Simulation summary

compound	symmetry	system	functional	remark	result
Cl3 In1 Na1	R3	-	strained cells' levels (r2SCAN, without spin-orbit coupling)	-	electron DP constant 1.1 eV
Ba2 Co1 Cu2 O7 Y1	Ima2	wavelength: 633, thickness: 10	r2SCAN, for the best-conducting or the mean polarisation	above a zero of ε1 at 0.37 eV that is too damped to count	lowest plasmon excitation energy (polarization-averaged or polarized along the best-conducting direction) 19.17 eV